First-principles data

Within DFT-PBE, KCrMoF7 (P21/m) is found to have a theoretical minimum direct band gap of 0.78 eV.

Within r²SCAN, harmonic, Sc2RhAl3 (R-3m) is found to have a lowest optical phonon frequency ω$_{opt}$(Γ) in r2SCAN (< 0 if imaginary) of 124 1/cm, a highest Γ-point phonon frequency without LO-TO splitting (r2SCAN) of 452 1/cm, a lowest phonon frequency at cell-doubling wave vectors from r2SCAN (negative values denote imaginary modes) of 82 1/cm, a largest imaginary phonon frequency (r2SCAN, given as negative, 0 if none) of 0 1/cm, a max. phonon freq. (r2SCAN) of 469 1/cm and a mean vibrational frequency from the r²SCAN functional of 221 1/cm.

Ni$_{2}$TaAl (Fm-3m, cubic) was studied in DFT-r2SCAN, where its D$_{calc}$ equals 10.34 g/cc, its energy above the convex hull of competing phases equals 8 meV per atom, its cohesive energy per atom equals 5.69 eV atom⁻¹ and its density of states at the Fermi level equals 0.51 per eV per atom.

Within DFT-r2SCAN, Th2Pt5In4 (P3m1) is found to have a volume of 21.9 Å³/atom.

BaMn3O6 (C2/m) was studied in DFT-r2SCAN, where its maximum on-site magnetic moment equals 3.17 Bohr magnetons, its saturation magnetic polarisation J$_{s}$ equals 0.39 T, its spin polarization ratio at the Fermi energy (absolute value) equals 34 % and its energetic preference for ferromagnetism over the lowest-lying alternative ordering equals -21 meV per magnetic atom.

Within DFT-PBE, Ni$_{4}$Si$_{7}$B$_{2}$ (P-42m, tetragonal) is found to have a theoretical E$_{gap}$ of 0.00 eV.

Mo$_{2}$O$_{5}$ (C2/c, monoclinic) was studied in DFT-HSE06, where its total magnetic moment per atom equals 0.00 μ_B/atom.

Within DFT-r2SCAN, MgCoH3 (Pnma) is found to have a theoretical E$_{gap}$ of 1.33 eV.

Within r²SCAN+U, CeHf$_{2}$O$_{6}$ (I4/mmm, tetragonal) is found to have a theoretical E$_{gap}$ of 2.25 eV.

Ti$_{2}$S$_{3}$ (Cmc2$_{1}$, orthorhombic) was studied in DFT-r2SCAN, where its formation energy per atom equals -1.64 eV atom⁻¹.

Within DFT-HSE06, BiAlO3 (Cm) is found to have a theoretical minimum direct band gap of 3.70 eV.

Within DFT-HSE06, La$_{2}$ZnO$_{4}$ (Cmce, orthorhombic) is found to have a theoretical minimum direct band gap of 3.29 eV.

Within optB86b-vdW, HgF4 (P21/c) is found to have a volume of 14.4 Å³/atom.

Within DFT-r2SCAN, orthorhombic BeSiN$_{2}$ is found to have an electronic dielectric permittivity ε$_{el}$ (r2SCAN meta-GGA) of 4.27.

Mg$_{2}$AgAu$_{4}$Pb (P6$_{3}$/mmc, hexagonal) was studied in DFT-r2SCAN, where its total magnetic moment per atom equals 0.00 μ_B/atom.

Li$_{2}$CuN (Pbcm, orthorhombic) was studied in DD-r²SCANH with spin-orbit coupling, where its theoretical E$_{gap}$ equals 1.16 eV.